Computed values

δ-Ni₂Si(100) (axes b < a < c), Ni-terminated: cyclo[C(CHCH₃)CHCHCHCH]* → cyclo[C(CHCH₂)CHCHCHCH]* + H* was studied in optB88-vdW//rev-vdW-DF2 (remark: the same calculation in rev-vdW-DF2 missed its lab check), where its activation barrier relative to the adsorbed reactant equals 0.78 eV and its ETS relative to the gas-phase reactant equals -1.78 eV.
Within RPBE//rev-vdW-DF2, the reaction Mo(PhEt)2* → Mo(cyclo[C(CHCH3)CHCHCHCHCH])(PhEt)* + H* on Mo(110) precovered with 4.6 O per nm² (1.75 nm² cell, PhEt: ethylbenzene) (remark: the reactant is unbound in this method, so this means little) is found to have an activation barrier relative to the adsorbed reactant of 0.37 eV.